First-principles data

[DFT (r2SCAN)] tetragonal RhPd₂Ga₃ [P4/mmm, No. 123]: Ga 4p electron count per atom (filled states) = 2.1, Ga 4p-band center vs. EF (occupied states) = -4.56 eV
[DFT (r2SCAN)] SrZnSn(PO4)2 [P-1]: Zn 3d electron count per atom (filled states) = 9.9, occupied Zn 3d band centre relative to the VBM = -5.10 eV, Sn 5s electron count per atom (filled states) = 1.6, occupied Sn 5s band centre relative to the VBM = -3.59 eV, Sn 5p electron count per atom (filled states) = 1.2, occupied Sn 5p band centre relative to the VBM = -3.31 eV
[DFT (r2SCAN)] monoclinic Li₂CuH₃ [C2/c, No. 15]: Cu 3d electron count per atom (filled states) = 9.8, occupied Cu 3d band centre relative to the VBM = -2.51 eV, H 1s electron count per atom (filled states) = 1.5, occupied H 1s band centre relative to the VBM = -4.16 eV
[DFT (r2SCAN)] orthorhombic CoRuSi [Pnma, No. 62]: Co 3d electron count per atom (filled states) = 7.8, Co 3d-band center vs. EF (occupied states) = -2.24 eV, Ru 4d electron count per atom (filled states) = 7.6, Ru 4d-band center vs. EF (occupied states) = -3.10 eV, Si 3p electron count per atom (filled states) = 2.8, Si 3p-band center vs. EF (occupied states) = -4.92 eV
[DFT (r2SCAN)] tetragonal ZrNbGe [P4/nmm, No. 129]: Ge 4p electron count per atom (filled states) = 3.0, Ge 4p-band center vs. EF (occupied states) = -3.00 eV
[r2SCAN+rVV10] triclinic C₁₀H₁₂O₄N₂ [P1̄, No. 2]: C 2p electron count per atom (filled states) = 2.6, occupied C 2p band centre relative to the VBM = -4.94 eV, H 1s electron count per atom (filled states) = 0.6, occupied H 1s band centre relative to the VBM = -6.11 eV, O 2p electron count per atom (filled states) = 4.5, occupied O 2p band centre relative to the VBM = -3.99 eV
[DFT (r2SCAN)] rhombohedral Y₃Fe₈Ni [R3̄m, No. 166]: Y 4d electron count per atom (filled states) = 2.4, Y 4d-band center vs. EF (occupied states) = -2.15 eV, Fe 3d electron count per atom (filled states) = 6.7, Fe 3d-band center vs. EF (occupied states) = -2.47 eV, Ni 3d electron count per atom (filled states) = 8.8, Ni 3d-band center vs. EF (occupied states) = -2.35 eV
[r2SCAN+U] trigonal KMnInF₆ [P3̄1c, No. 163]: In 5p electron count per atom (filled states) = 0.5, occupied In 5p band centre relative to the VBM = -4.91 eV, F 2p electron count per atom (filled states) = 5.7, occupied F 2p band centre relative to the VBM = -3.89 eV
[DFT (r2SCAN)] monoclinic CsHSeO₄ [P2₁/c, No. 14]: O 2p electron count per atom (filled states) = 4.9, occupied O 2p band centre relative to the VBM = -1.96 eV
[DFT (r2SCAN)] hexagonal YbNi₂Zn₃ [P6/mmm, No. 191]: Yb 5d electron count per atom (filled states) = 2.5, Yb 5d-band center vs. EF (occupied states) = -3.31 eV, Yb 4f electron count per atom (filled states) = 13.7, Yb 4f-band center vs. EF (occupied states) = -0.32 eV, Ni 3d electron count per atom (filled states) = 9.0, Ni 3d-band center vs. EF (occupied states) = -1.72 eV
[r2SCAN+rVV10] trigonal TlAgSbBr₆ [P3̄1c, No. 163]: Tl 6s electron count per atom (filled states) = 1.7, Tl 6s-band center vs. EF (occupied states) = -4.31 eV, Tl 6p electron count per atom (filled states) = 1.0, Ag 4d electron count per atom (filled states) = 9.8, Ag 4d-band center vs. EF (occupied states) = -2.63 eV, Sb 5s electron count per atom (filled states) = 1.9
[DFT (r2SCAN)] NbCoNiRh [Pmmm]: Nb 4d electron count per atom (filled states) = 4.2, Nb 4d-band center vs. EF (occupied states) = -3.59 eV, Co 3d electron count per atom (filled states) = 7.8, Co 3d-band center vs. EF (occupied states) = -2.21 eV, Ni 3d electron count per atom (filled states) = 8.8, Ni 3d-band center vs. EF (occupied states) = -2.36 eV
[DFT (r2SCAN)] triclinic BaAsO₃ [P1, No. 1]: Ba 5p electron count per atom (filled states) = 5.9, occupied Ba 5p band centre relative to the VBM = -10.83 eV, As 4s electron count per atom (filled states) = 0.9, occupied As 4s band centre relative to the VBM = -7.36 eV, As 4p electron count per atom (filled states) = 1.5, occupied As 4p band centre relative to the VBM = -3.93 eV
[DFT (r2SCAN)] trigonal BiAlTeO₆ [P3̄1c, No. 163]: Bi 6s electron count per atom (filled states) = 1.9, occupied Bi 6s band centre relative to the VBM = -8.24 eV, Bi 6p electron count per atom (filled states) = 1.2, occupied Bi 6p band centre relative to the VBM = -4.37 eV, Al 3p electron count per atom (filled states) = 0.6, occupied Al 3p band centre relative to the VBM = -4.48 eV
[DFT (r2SCAN)] tetragonal Nb₅Mo₄Ir [P4/mmm, No. 123]: Nb 4d electron count per atom (filled states) = 4.1, Nb 4d-band center vs. EF (occupied states) = -2.46 eV, Mo 4d electron count per atom (filled states) = 5.3, Mo 4d-band center vs. EF (occupied states) = -2.15 eV, Ir 5d electron count per atom (filled states) = 7.9, Ir 5d-band center vs. EF (occupied states) = -3.70 eV
[DFT (r2SCAN)] anglesite (PbSO4) [Pnma]: Pb 6s electron count per atom (filled states) = 2.0, occupied Pb 6s band centre relative to the VBM = -4.92 eV, Pb 6p electron count per atom (filled states) = 0.8, occupied Pb 6p band centre relative to the VBM = -4.29 eV, S 3p electron count per atom (filled states) = 1.2, occupied S 3p band centre relative to the VBM = -6.15 eV
[r2SCAN+rVV10] C14H15AlBCl4NO2 [P-1]: Cl 3p electron count per atom (filled states) = 5.5, occupied Cl 3p band centre relative to the VBM = -2.51 eV
[DFT (r2SCAN)] orthorhombic FeCo₁₄Ni [Amm2, No. 38]: Fe 3d electron count per atom (filled states) = 6.7, Fe 3d-band center vs. EF (occupied states) = -3.18 eV, Co 3d electron count per atom (filled states) = 7.8, Co 3d-band center vs. EF (occupied states) = -2.80 eV, Ni 3d electron count per atom (filled states) = 8.8, Ni 3d-band center vs. EF (occupied states) = -2.48 eV
[DFT (r2SCAN)] Ce5NdN6 [C2/m]: N 2p electron count per atom (filled states) = 3.9, N 2p-band center vs. EF (occupied states) = -2.84 eV
[r2SCAN+U] monoclinic Na₃PuI₆ [C2, No. 5]: Pu 6d electron count per atom (filled states) = 2.0, Pu 5f electron count per atom (filled states) = 5.3, occupied Pu 5f band centre relative to the VBM = -0.76 eV, I 5p electron count per atom (filled states) = 5.5, occupied I 5p band centre relative to the VBM = -1.33 eV
[DFT (r2SCAN)] Ra2PbThO6 [R-3]: Th 5f electron count per atom (filled states) = 0.8, occupied Th 5f band centre relative to the VBM = -1.42 eV, O 2p electron count per atom (filled states) = 5.0, occupied O 2p band centre relative to the VBM = -1.57 eV
[r2SCAN+rVV10] tetragonal Ba₂HTeF [I4̄m2, No. 119]: Te 5p electron count per atom (filled states) = 5.3, occupied Te 5p band centre relative to the VBM = -0.89 eV, F 2p electron count per atom (filled states) = 5.7, occupied F 2p band centre relative to the VBM = -5.00 eV
[DFT (r2SCAN)] CaZnSn [Pnma]: Zn 3d electron count per atom (filled states) = 10, Zn 3d-band center vs. EF (occupied states) = -7.92 eV, Sn 5s electron count per atom (filled states) = 1.7, Sn 5s-band center vs. EF (occupied states) = -7.87 eV, Sn 5p electron count per atom (filled states) = 4.2, Sn 5p-band center vs. EF (occupied states) = -2.59 eV
[r2SCAN+rVV10] rhombohedral AuRhTe₂ [R3̄m, No. 166]: Te 5p electron count per atom (filled states) = 4.2, Te 5p-band center vs. EF (occupied states) = -3.85 eV